Calculated properties

We ran HISS on Va_Hf–H_i in m-hafnium oxide (net magnetization 0 μB (q = -1), 1 μB (q = -2), metastable geometry for q = -2) (remark: a lower electronic state was found; one charge is never the lowest (negative U); one vibration describes it poorly; from an extrapolated curve; such values missed their lab check) and found that its Huang–Rhys factor in charge state -2, starting from the geometry of charge state -1 is 140.

We ran r²SCAN on SnGeSSe in SnS-type monolayer form, Ge and S up, Sn and Se down (energy-minimized from a polar starting model) (remark: not checked against measurements) and found that its metal-ion effective charge averaged over its polar off-centering is 4.0 e.

We ran harmonic transition-state theory on r2SCAN+rVV10//rev-vdW-DF2 on the reaction AlH(CH3)2* → Al(CH3)2* + H* on Al-terminated γ-TiAl(110) precovered with 17.5 F per nm² (1.37 nm² cell) (remark: the same calculation in rev-vdW-DF2 missed its lab check on clean surfaces' barriers; the layer has a lower arrangement that the search missed; the barrier may be too high, as the path starts above the reactants' lowest state; the surface itself rearranges; the layer rearranges into a higher form than its reference, and a lower one may exist; the search may have missed a lower arrangement of the layer; may include a further rebuilding of the surface; any barrier to entering the layer is left out; the slab's lower magnetic state isn't used) and found that its log₁₀ of the reaction probability per gas-surface collision at 300 °C, without blocking by the layer is -4.4.

We ran binary-encounter-Bethe (BEB) theory on G0W0 levels//ωB97X-D3(BJ) on gaseous MoCl2(CO)3 (name: tricarbonyldichloromolybdenum) (remark: not checked against measurements; a ground state's spin is unsure) and found that its ⟨σ_ion v⟩ for Maxwellian electrons at kT_e = 2 eV is 5.8e-16 m³/s, its ⟨σ_ion v⟩ for Maxwellian electrons at kT_e = 3 eV is 4.3e-15 m³/s, its ⟨σ_ion v⟩ for Maxwellian electrons at kT_e = 5 eV is 2.7e-14 m³/s and its ⟨σ_ion v⟩ for Maxwellian electrons at kT_e = 10 eV is 1.4e-13 m³/s.

When one Zn atom on free-standing monolayer 1T-PtS2 with one S vacancy in the upper face (at the transition state for passing through) is calculated with r2SCAN+rVV10, the vertical displacement from the sheet midplane, upward positive is 0.28 angstrom, the electrons lost by Zn according to Bader charge analysis is 0.73 e, the Hirshfeld atomic spin moment, Zn is 0.00 Bohr magnetons, the net spin magnetization is 0.0 Bohr magnetons, the nearest-neighbour Zn–Pt distance is 2.34 angstrom and the nearest-neighbour Zn–S distance is 2.44 angstrom.

We ran r²SCAN on Mg on Si's site next to P on C's site in 4H-SiC [P63mc] (4H polytype, charge -1, on the C site with 4 Si at 1.89 Å and the Si site with 4 C at 1.88 to 1.89 Å) (remark: such values missed their lab check; the frozen core may make Si's shifts 10 to 20% too large) and found that its initial-state E_B(defective) − E_B(pristine) for Si 2p, averaged over 3 atoms 2.8 Å from the defect center is -0.38 eV, its initial-state E_B(defective) − E_B(pristine) for Si 2p, averaged over 3 atoms 3.2 Å from the defect center is -0.62 eV and its initial-state E_B(defective) − E_B(pristine) for Si 2p, averaged over 3 atoms 3.7 Å from the defect center is -0.61 eV.

When Al(C2H5)2Cl adsorbed on Al/Cu-terminated η2-CuAl(001) (axes b < c < a) is calculated with rev-vdW-DF2, the ΔZPE of adsorption is 0 eV, the net atoms-in-molecules (AIM) charge of the adsorbate is -0.34 e, the adsorption-induced work function shift Δφ for a surface area of 1.23 nm² per adsorbate is -0.14 eV and the highest harmonic wavenumber of the adsorbate is 3013 cm⁻¹.

When an In atom (bonded to 6 O at 2.08 to 2.38 Å) in amorphous indium gallium oxide with an atomic In:Ga ratio of 1:1 (defect-free, melt-quenched sample 8) is calculated with LAK on r2SCAN geometries (remark: such values missed their lab check, which had only other elements; a learned potential made the glass), the ¹¹⁵In C_Q is 280 MHz.

We ran PBEsol (partly with r2SCAN force constants) + T-matrix on interstitial C in α-Al2O3 [R-3c] (charge +4) (remark: not checked against measurements; the defect's scattering is probably a little low; a charged defect's resonance can depend on the cell's size) and found that its lowest resonance frequency in phonon scattering from the phase shifts, including broad resonances is 7.2 THz.

When HF on Al-terminated Ni2Al3(10-11) is calculated with r2SCAN+rVV10//rev-vdW-DF2 (remark: the same calculation in rev-vdW-DF2 missed its lab check on binding energies), the harmonic free energy of adsorption at 10 Pa and 200 °C is 0.52 eV, the harmonic free energy of adsorption at 10 Pa and 300 °C is 0.72 eV and the harmonic free energy of adsorption at 10 Pa and 400 °C is 0.93 eV.

When an ordered monolayer of the sulfonic acid C6H6O3S (R-SO3H → RSO3* + H*, R = phenyl, H* on a surface anion) on bare tetragonal SrTiO3(001), TiO2-ended is calculated with optB88-vdW on rev-vdW-DF2 geometries (remark: this kind of calculation missed its lab check), the grafting density σ with minimum energy per molecule (σ = 2.2, 3.3 or 4.95) is 3.30 molecules/nm².

We ran HISS on the oxygen vacancy near the interface between a HfO2/SiO2 stack and Si0.75Ge0.25(001) strained to the silicon lattice (0.3 Å into the Si0.75Ge0.25 from interface 1, the upper (001) face of Si0.75Ge0.25 against SiO2, total charge 0, reaction: Si-Si + NH3 → Si-NH2 + H-Si) (remark: one path at one site in one model; the molecule starts bonded to another atom; not checked against measurements) and found that its activation energy of the forward reaction is 4.03 eV and its energy difference between final and initial states, E_f − E_i is 2.48 eV.